Task: estimate the r²SCAN result for the Ag<sub>Hf</sub> defect in o-hafnium oxide in Pca2<sub>1</sub>.
Answer: Ag–O nearest-neighbour bond length for charge +1 2.04 angstrom, distance of the Ag atom from the lattice site, charge +1 0.27 angstrom, Ag–O nearest-neighbour bond length for charge 0 2.03 angstrom, distance of the Ag atom from the lattice site, charge 0 0.24 angstrom, Ag–O nearest-neighbour bond length for charge -2 2.10 angstrom and distance of the Ag atom from the lattice site, charge -2 0.17 angstrom

Q: What does r²SCAN give for interstitial Ag in rutile TiO2 in P42/mnm (remark: the guest may have taken a host atom's site)?
A: The Ag–O nearest-neighbour bond length for charge +2 is 1.99 angstrom and the Ag–O nearest-neighbour bond length for charge +1 is 2.08 angstrom.